Simulation summary

Crystal, Case, Method, Remark, Result
amorphous Ga-Zn oxide (Ga:Zn = 2:1), "O atom (bonded to 2 Ga and 1 Zn at 1.82 to 1.98 Å), defect-free, quenched sample 4", LAK on r²SCAN geometries, such values missed their lab check; a learned potential made the glass, quadrupole coupling C_Q of ¹⁷O 5.84 MHz
amorphous oxide of In and Zn in the atomic ratio 2:1, "O atom (bonded to 3 In and 1 Zn; 3.49 Å from the defect) at interstitial H (charge +1; as a hydroxyl; nearest metals Zn at 2.4 Å, Zn at 2.6 Å, In at 2.7 Å, In at 2.9 Å and In at 2.9 Å)", HSE06 on r²SCAN geometries, such values missed their lab check; a learned potential made the glass, quadrupole coupling C_Q of ¹⁷O 1.39 MHz
amorphous oxide of In and Ga in the atomic ratio 3:1, "O atom (bonded to 3 In and 1 Ga; 3.78 Å from the defect) at an O vacancy (charge 0; the missing O was bonded to 3 In and 1 Ga; nearest metals In at 1.8 Å, In at 2.0 Å, Ga at 2.1 Å, In at 2.7 Å and Ga at 3.7 Å)", HSE06 on r²SCAN geometries, such values missed their lab check; a learned potential made the glass; it may ionize in a larger cell, quadrupole coupling C_Q of ¹⁷O 1.93 MHz
amorphous In-Ga-Zn oxide (In:Ga:Zn = 2:3:1), "O atom (bonded to 3 In and 1 Zn; 3.81 Å from the defect) at an O vacancy holding one H (charge +1; as H on metal; the missing O was bonded to 3 In and 1 Ga; nearest metals In at 2.3 Å, In at 2.4 Å, Ga at 2.4 Å, In at 2.5 Å and Ga at 2.8 Å)", DFT-r2SCAN, such values missed their lab check; a learned potential made the glass, quadrupole coupling C_Q of ¹⁷O 2.50 MHz; field-gradient asymmetry η 0.65
amorphous In-Ga oxide (In:Ga = 2:1), "O atom (bonded to 2 In and 2 Ga at 1.94 to 2.36 Å), defect-free, quenched sample 4", LAK on r²SCAN geometries, "such values missed their lab check; a learned potential made the glass; the sign means little, as η is near 1", quadrupole coupling C_Q of ¹⁷O 2.49 MHz
amorphous InGaZnO_x (In/Ga/Zn molar ratio 1/1/4), "O atom (bonded to 2 In and 1 Ga; 3.29 Å from the defect) at an O vacancy holding one H (charge -1; as H on metal; the missing O was bonded to 1 In and 3 Zn; nearest metals Zn at 1.7 Å, Zn at 1.9 Å, Zn at 2.0 Å, In at 2.4 Å and Zn at 3.6 Å)", LAK on r²SCAN geometries, "such values missed their lab check; a learned potential made the glass; it may ionize in a larger cell; metals trap two of the electrons, and in HSE06 such forms are almost never as stable as charge +1; includes a lasting rearrangement of the glass", quadrupole coupling C_Q of ¹⁷O 3.65 MHz
amorphous InGaZnO_x (In/Ga/Zn molar ratio 1/1/2), "O atom (bonded to 2 Ga and 1 Zn; 3.70 Å from the defect) at interstitial H (charge -1; as a hydroxyl; nearest metals Ga at 2.3 Å, Zn at 2.5 Å, Ga at 2.5 Å, Ga at 2.8 Å and Zn at 3.0 Å)", LAK on r²SCAN geometries, "such values missed their lab check; a learned potential made the glass; metals trap two of the electrons, and in HSE06 such forms are almost never as stable as charge +1; includes a lasting rearrangement of the glass", quadrupole coupling C_Q of ¹⁷O 4.87 MHz
amorphous oxide of In and Zn in the atomic ratio 1:2, "O atom (bonded to 1 In and 3 Zn; 3.04 Å from the defect) at interstitial H (charge +1; as a hydroxyl; nearest metals Zn at 2.4 Å, Zn at 2.5 Å, Zn at 2.6 Å, In at 2.7 Å and Zn at 3.0 Å)", HSE06 on r²SCAN geometries, such values missed their lab check; a learned potential made the glass, quadrupole coupling C_Q of ¹⁷O -1.95 MHz